Relaxed structures from a DFT study of an adatom of Sn on free-standing monolayer 1T-HfS2

They can include metastable forms and reference structures, such as a clean host or a free molecule. Learned potentials proposed many of the starting structures, and made any amorphous part.

A slab (Hf36S72Sn, charge +1, net moment 1 μB), relaxed in rev-vdW-DF2:
109
Lattice="21.7761 0 0 -10.888 18.8586 0 0 0 19" pbc="T T F"
S 1.878 1.085 7.183
S 19.894 1.087 7.195
S 10.888 16.685 7.195
S 5.501 1.09 7.328
S 16.277 1.087 7.325
S -0.004 4.174 7.326
S 3.694 4.219 7.329
S 18.084 4.216 7.33
S -1.831 7.33 7.349
S -5.455 13.608 7.348
S 9.079 13.553 7.324
S 12.693 13.553 7.329
S -7.275 16.768 7.325
S 7.267 16.768 7.326
S 9.084 1.069 7.393
S 12.693 1.069 7.396
S 7.285 4.206 7.412
S 10.888 4.202 7.431
S 14.491 4.204 7.412
S 1.828 7.332 7.352
S 5.468 7.332 7.393
S 9.084 7.328 7.431
S 12.692 7.328 7.427
S 16.307 7.33 7.393
S 10.886 10.447 7.411
S -3.644 10.468 7.368
S -0.002 10.475 7.352
S 3.642 10.47 7.37
S 7.272 10.457 7.395
S 14.502 10.457 7.392
S -1.818 13.62 7.352
S 1.816 13.621 7.352
S 5.452 13.608 7.353
S -3.625 16.776 7.351
S 0 16.778 7.37
S 3.623 16.777 7.353
Hf 0 0 8.367
Hf 3.715 0.044 8.682
Hf 18.062 0.043 8.69
Hf 1.895 3.195 8.682
Hf 19.879 3.195 8.694
Hf 9.068 15.621 8.69
Hf 12.707 15.619 8.693
Hf 10.889 -0.001 8.838
Hf 5.492 3.171 8.848
Hf 16.286 3.169 8.846
Hf -3.644 6.316 8.826
Hf -0.001 6.3 8.777
Hf 3.641 6.319 8.825
Hf -5.445 9.428 8.836
Hf -1.814 9.434 8.801
Hf 1.81 9.437 8.801
Hf 5.444 9.431 8.838
Hf -7.241 12.544 8.825
Hf 7.24 12.547 8.826
Hf 10.887 12.52 8.844
Hf -3.625 12.57 8.801
Hf -0.001 12.572 8.804
Hf 3.623 12.573 8.803
Hf -5.433 15.708 8.776
Hf -1.811 15.708 8.8
Hf 1.811 15.71 8.803
Hf 5.433 15.71 8.777
Hf -3.595 18.853 8.824
Hf 3.598 18.855 8.827
Hf 9.089 3.15 8.879
Hf 12.691 3.149 8.878
Hf 7.272 6.296 8.879
Hf 10.89 6.287 8.902
Hf 14.506 6.295 8.877
Hf 9.073 9.416 8.877
Hf 12.705 9.416 8.877
S 0.004 2.018 10.109
S -9.138 17.852 10.109
S 9.141 17.85 10.11
S 3.592 2.074 10.196
S 18.182 2.074 10.202
S -1.805 5.195 10.219
S 1.805 5.191 10.217
S -0.001 8.363 10.245
S -7.291 14.698 10.218
S -3.646 14.677 10.244
S 3.645 14.677 10.247
S 7.292 14.698 10.219
S 10.887 14.709 10.201
S -5.489 17.826 10.217
S 5.488 17.825 10.219
S 7.245 2.08 10.299
S 10.889 2.078 10.318
S 14.531 2.081 10.301
S 5.424 5.235 10.299
S 9.067 5.235 10.341
S 12.711 5.235 10.339
S 16.351 5.234 10.302
S -3.615 8.382 10.278
S 3.613 8.382 10.277
S 7.244 8.391 10.317
S 10.889 8.391 10.338
S 14.533 8.391 10.316
S -5.437 11.536 10.277
S -1.816 11.525 10.256
S 1.813 11.524 10.255
S 5.437 11.538 10.281
S 9.068 11.543 10.3
S 12.708 11.544 10.302
S -0.001 14.667 10.255
S -1.822 17.796 10.277
S 1.823 17.798 10.281
Sn 0.003 0 11.817

A slab (Hf36S72Sn, net moment 2 μB), relaxed in rev-vdW-DF2:
109
Lattice="21.7761 0 0 -10.888 18.8586 0 0 0 19" pbc="T T F"
S 1.882 1.087 7.193
S 19.894 1.087 7.191
S 10.887 16.685 7.193
S 5.495 1.086 7.323
S 16.281 1.085 7.323
S 0 4.184 7.331
S 3.687 4.217 7.325
S 18.089 4.217 7.323
S 9.08 13.557 7.325
S 12.695 13.557 7.324
S -7.266 16.767 7.331
S 7.265 16.767 7.33
S 9.082 1.066 7.39
S 12.694 1.066 7.389
S 7.282 4.205 7.407
S 10.888 4.201 7.419
S 14.494 4.204 7.406
S -1.828 7.334 7.356
S 1.828 7.334 7.357
S 5.464 7.333 7.392
S 9.081 7.33 7.42
S 12.694 7.329 7.419
S 16.311 7.333 7.39
S -3.64 10.471 7.377
S 0 10.476 7.364
S 3.64 10.471 7.378
S 7.27 10.46 7.392
S 10.887 10.45 7.407
S 14.505 10.46 7.391
S -5.451 13.609 7.356
S -1.816 13.621 7.363
S 1.815 13.621 7.364
S 5.451 13.609 7.357
S -3.623 16.775 7.355
S 0 16.775 7.377
S 3.623 16.775 7.355
Hf 0 0 8.381
Hf 3.709 0.044 8.697
Hf 18.069 0.043 8.696
Hf 1.892 3.19 8.697
Hf 19.884 3.189 8.697
Hf 9.071 15.626 8.697
Hf 12.704 15.625 8.697
Hf 7.286 -0.001 8.828
Hf 10.888 0.002 8.839
Hf 14.491 -0.001 8.827
Hf 5.485 3.167 8.843
Hf 16.292 3.166 8.841
Hf -3.642 6.31 8.828
Hf -0.001 6.295 8.784
Hf 3.642 6.311 8.829
Hf -1.814 9.432 8.813
Hf 1.812 9.432 8.814
Hf 5.445 9.429 8.841
Hf 16.33 9.428 8.839
Hf -7.244 12.549 8.829
Hf 7.244 12.549 8.829
Hf 10.888 12.525 8.844
Hf -3.626 12.572 8.813
Hf 0 12.573 8.819
Hf 3.626 12.573 8.814
Hf -5.437 15.711 8.784
Hf -1.813 15.713 8.813
Hf 1.813 15.713 8.813
Hf 5.436 15.712 8.784
Hf 9.085 3.149 8.87
Hf 12.692 3.149 8.869
Hf 7.269 6.293 8.871
Hf 10.888 6.286 8.89
Hf 14.507 6.293 8.87
Hf 9.073 9.417 8.871
Hf 12.704 9.417 8.87
S -0.001 2.019 10.118
S -9.14 17.849 10.118
S 9.139 17.849 10.118
S 3.596 2.076 10.206
S 18.18 2.076 10.205
S -1.806 5.192 10.228
S 1.806 5.192 10.229
S -7.294 14.698 10.228
S 7.294 14.699 10.228
S 10.888 14.706 10.206
S -5.488 17.827 10.228
S 5.488 17.827 10.228
S 7.246 2.084 10.302
S 10.888 2.081 10.313
S 14.53 2.084 10.301
S 5.428 5.233 10.303
S 9.067 5.234 10.333
S 12.71 5.234 10.333
S 16.348 5.233 10.302
S -3.618 8.379 10.286
S -0.001 8.362 10.256
S 3.617 8.38 10.286
S 7.246 8.389 10.314
S 10.888 8.389 10.334
S 14.53 8.389 10.313
S -5.44 11.535 10.286
S -1.816 11.524 10.269
S 1.816 11.524 10.27
S 5.44 11.536 10.286
S 9.07 11.542 10.303
S 12.707 11.541 10.303
S -3.646 14.678 10.255
S 0 14.67 10.269
S 3.646 14.678 10.255
S -1.822 17.802 10.285
S 1.822 17.802 10.285
Sn -10.888 18.856 11.809

A slab (Hf36S72Sn, charge -1, net moment 3 μB), relaxed in rev-vdW-DF2:
109
Lattice="21.7761 0 0 -10.888 18.8586 0 0 0 19" pbc="T T F"
S 1.872 1.081 7.206
S 19.903 1.081 7.206
S 10.888 16.695 7.206
S 5.494 1.082 7.329
S 16.282 1.082 7.331
S 0 4.184 7.327
S 3.684 4.217 7.33
S 18.092 4.216 7.331
S 9.078 13.56 7.331
S 12.697 13.56 7.33
S -7.265 16.766 7.326
S 7.265 16.766 7.328
S 9.083 1.065 7.396
S 12.694 1.065 7.396
S 7.28 4.203 7.404
S 10.888 4.2 7.424
S 14.496 4.203 7.405
S -1.826 7.334 7.368
S 1.826 7.334 7.368
S 5.464 7.333 7.396
S 9.082 7.329 7.424
S 12.694 7.329 7.424
S 16.312 7.333 7.396
S -3.638 10.471 7.385
S 0 10.477 7.38
S 3.638 10.472 7.386
S 7.269 10.46 7.396
S 10.888 10.452 7.404
S 14.507 10.46 7.395
S -5.449 13.61 7.366
S -1.814 13.62 7.379
S 1.815 13.62 7.38
S 5.449 13.61 7.368
S -3.623 16.772 7.366
S 0 16.773 7.385
S 3.623 16.772 7.368
Hf -0.001 -0.001 8.427
Hf 3.698 0.043 8.708
Hf 18.077 0.043 8.709
Hf 1.886 3.181 8.709
Hf 19.889 3.181 8.71
Hf 9.076 15.634 8.711
Hf 12.699 15.634 8.71
Hf 7.279 0 8.833
Hf 10.888 0.002 8.849
Hf 14.497 -0.001 8.834
Hf 5.475 3.161 8.844
Hf 16.301 3.161 8.845
Hf -3.639 6.304 8.834
Hf 0 6.282 8.798
Hf 3.639 6.304 8.834
Hf -1.814 9.428 8.829
Hf 1.814 9.428 8.829
Hf 5.446 9.428 8.85
Hf 16.33 9.428 8.849
Hf 10.888 12.536 8.844
Hf -7.248 12.555 8.833
Hf -3.63 12.573 8.828
Hf 0 12.572 8.837
Hf 3.63 12.573 8.83
Hf 7.249 12.555 8.834
Hf -5.447 15.717 8.796
Hf -1.816 15.715 8.828
Hf 1.816 15.715 8.829
Hf 5.447 15.717 8.799
Hf 9.081 3.147 8.873
Hf 12.695 3.147 8.873
Hf 7.266 6.291 8.873
Hf 10.888 6.286 8.891
Hf 14.51 6.291 8.873
Hf 9.073 9.42 8.873
Hf 12.703 9.42 8.873
S 0 2.038 10.143
S -9.123 17.84 10.143
S 9.124 17.84 10.143
S 3.597 2.076 10.225
S 18.179 2.076 10.227
S -1.809 5.194 10.241
S 1.808 5.193 10.241
S -7.294 14.695 10.24
S 7.294 14.696 10.242
S 10.888 14.705 10.226
S -5.486 17.827 10.239
S 5.486 17.828 10.241
S 7.245 2.084 10.306
S 10.888 2.082 10.324
S 14.531 2.084 10.307
S 5.427 5.232 10.306
S 9.066 5.234 10.337
S 12.709 5.234 10.337
S 16.349 5.232 10.307
S -3.619 8.377 10.296
S 0 8.359 10.273
S 3.619 8.377 10.297
S 7.248 8.388 10.324
S 10.888 8.389 10.337
S 14.528 8.388 10.324
S -5.443 11.536 10.295
S -1.817 11.524 10.284
S 1.816 11.523 10.285
S 5.443 11.536 10.297
S 9.071 11.542 10.307
S 12.706 11.542 10.306
S -3.649 14.679 10.271
S -0.001 14.67 10.284
S 3.649 14.679 10.273
S -1.824 17.804 10.295
S 1.824 17.804 10.297
Sn 0.001 0.001 11.794

A slab (Hf36S72Sn, charge -2, net moment 2 μB), relaxed in rev-vdW-DF2:
109
Lattice="21.7761 0 0 -10.888 18.8586 0 0 0 19" pbc="T T F"
S 1.851 1.069 7.221
S 19.923 1.07 7.223
S 10.887 16.719 7.225
S 5.482 1.076 7.318
S 16.293 1.077 7.322
S -0.001 4.181 7.308
S 3.672 4.211 7.319
S 18.102 4.211 7.321
S 9.078 13.572 7.324
S 12.697 13.572 7.322
S -7.269 16.768 7.309
S 7.268 16.768 7.313
S 9.079 1.063 7.37
S 12.697 1.063 7.372
S 7.272 4.199 7.375
S 10.888 4.199 7.394
S 14.504 4.199 7.377
S -1.822 7.332 7.353
S 1.82 7.332 7.352
S 5.46 7.333 7.371
S 9.081 7.33 7.394
S 12.696 7.33 7.394
S 16.316 7.333 7.371
S -3.637 10.473 7.363
S -0.001 10.476 7.361
S 3.636 10.474 7.363
S 7.268 10.465 7.373
S 10.888 10.461 7.377
S 14.508 10.465 7.372
S -5.45 13.615 7.354
S -1.816 13.62 7.361
S 1.816 13.621 7.363
S 5.45 13.616 7.356
S -3.629 16.77 7.352
S 0 16.772 7.363
S 3.629 16.771 7.356
Hf 0 0.001 8.504
Hf 3.682 0.041 8.713
Hf 18.093 0.042 8.717
Hf 1.875 3.168 8.713
Hf 19.9 3.169 8.715
Hf 9.082 15.65 8.718
Hf 12.694 15.65 8.717
Hf 7.269 0.001 8.812
Hf 10.888 0.005 8.826
Hf 14.506 0.002 8.817
Hf 9.077 3.146 8.843
Hf 12.699 3.147 8.844
Hf 5.461 3.154 8.824
Hf 16.314 3.155 8.828
Hf -3.636 6.296 8.815
Hf -0.001 6.268 8.791
Hf 3.634 6.296 8.812
Hf 7.263 6.288 8.843
Hf 14.513 6.289 8.844
Hf -1.816 9.425 8.813
Hf 1.813 9.425 8.811
Hf 5.447 9.427 8.827
Hf 9.074 9.424 8.845
Hf 12.703 9.424 8.844
Hf 16.328 9.427 8.828
Hf -7.254 12.562 8.816
Hf -3.634 12.574 8.813
Hf -0.001 12.572 8.82
Hf 3.633 12.575 8.814
Hf 7.254 12.562 8.818
Hf 10.888 12.551 8.829
Hf -5.461 15.725 8.792
Hf -1.819 15.718 8.811
Hf 1.818 15.719 8.813
Hf 5.46 15.726 8.796
Hf 10.889 6.286 8.856
S 0 2.076 10.178
S 3.601 2.079 10.235
S 18.175 2.08 10.239
S -1.813 5.203 10.237
S 1.813 5.203 10.235
S -7.288 14.687 10.238
S 7.289 14.687 10.24
S 10.888 14.699 10.24
S -9.09 17.821 10.178
S -5.475 17.828 10.236
S 5.475 17.828 10.24
S 9.09 17.821 10.179
S 7.248 2.086 10.283
S 10.887 2.085 10.3
S 14.527 2.086 10.287
S 5.43 5.234 10.283
S 9.067 5.235 10.307
S 12.708 5.236 10.308
S 16.346 5.235 10.286
S -3.621 8.378 10.278
S 0 8.361 10.261
S 3.62 8.377 10.275
S 7.25 8.386 10.3
S 10.888 8.388 10.308
S 14.525 8.386 10.302
S -5.443 11.534 10.279
S -1.816 11.524 10.267
S 1.816 11.523 10.266
S 5.442 11.534 10.279
S 9.07 11.538 10.287
S 12.706 11.538 10.287
S -3.647 14.679 10.26
S -0.001 14.67 10.265
S 3.646 14.678 10.263
S -1.823 17.805 10.275
S 1.821 17.805 10.277
Sn 0.001 -0.002 11.779
